First-principles data

According to r2SCAN, P<sub>2</sub>S<sub>4</sub>SrY<sub>5</sub> (P6<sub>3</sub>/mmc) has a plasma energy (minimum over polarisation directions) of 2.59 eV, a principal plasma energy ratio ħω_p,mid/ħω_p,max of 1, a flat-surface absorptance averaged over the solar spectrum of 46 %, a visible light transmission (VLT) at 10 nm film thickness of 89 %, a quasi-static Q<sub>LSPR</sub> (−ε<sub>1</sub>/ε<sub>2</sub>) at 633 nm of 0.00 and a 633 nm reflectivity of 15 %.
At the Boltzmann equation in the hybrid HSE06 level, MgO<sub>3</sub>Pt (R3c) (temperature: 300) shows an average lattice thermal conductivity at room temperature from the Boltzmann transport equation (HSE06) of 41.52 W/m-K, a min. principal κ<sub>L</sub> (300 K, BTE, HSE06) of 38.05 W/m-K, a ratio of κ<sub>L</sub> along the most conductive direction to that along the least conductive at room temperature (Boltzmann transport, HSE06) of 1.27, a mean relative phonon linewidth at room temperature (BTE, HSE06) of 0.60 % and an off-diagonal share of the lattice thermal conductivity at room temperature in an HSE06 BTE calculation of 0.54 %.
At the HSE06 level, Si6As8Se3 (P31m) (carriers: electrons) shows a smallest HSE06 direct gap between the first and second conduction bands near the band edge (up to 5 eV) of 0.02 eV and a limited electron density-of-states effective mass (HSE06) of 1.80 m_e.
At the PBEsol level, AuCuDy (I4mm) shows a bulk modulus B<sub>0</sub> of 106 GPa.
According to HSE06, on the structure from r2SCAN, of the electrons alone, at long wavelengths, O<sub>2</sub>Po (Pbca) has a birefringence Δn calculated with HSE06 of 0.170 and a HSE06 refractive index of 2.425.
At the r2SCAN level, the (10-13) surface of BaCaAg4 (P6/mmm) shows a work function φ of 2.64 eV.
At the Ziman's formula (on r2SCAN's electron-phonon coupling, with PBEsol's spin-orbit correction) level, TiW2Tc (Pmma) (spin-orbit: if heavy) shows a relative increase in electron-phonon resistivity with temperature at room temperature in r²SCAN (spin-orbit correction included, if any) of 0.380 % per K.
At the r2SCAN level, B<sub>15</sub>H<sub>2</sub>La<sub>3</sub> (I4/mmm) shows a volumetric mass density of 4.71 g/cc, a decomposition energy (negative if stable) of 25 meV per atom, a cohesive energy E<sub>c</sub> of 6.06 eV/atom and a DOS at the Fermi level of 0.14 per eV per atom.
At the r2SCAN level, BaMgMn<sub>2</sub>O<sub>6</sub> (P-31m) (remark: the magnetic order is undecided) shows a largest atom-resolved magnetic moment of 2.55 μ_B, a magnetisation μ<sub>0M</sub> of 0.52 T and an energy of the lowest non-ferromagnetic order relative to the ferromagnetic state of 0.0 meV per magnetic atom.
According to HSE06, Mg20SiAs12 (Im-3) has a magnetization M of 0.00 μ_B/atom.
According to r2SCAN, the (321) face of ordered Nb<sub>3</sub>Sn<sub>0.25</sub>Ge<sub>0.75</sub> (Fm-3) has an E<sub>surf</sub> of 2.11 J/m².
According to r2SCAN+U+rVV10, CuMg<sub>3</sub>O<sub>4</sub> (I4<sub>1</sub>/acd) has a cell volume per atom of 9.3 Å³ per atom.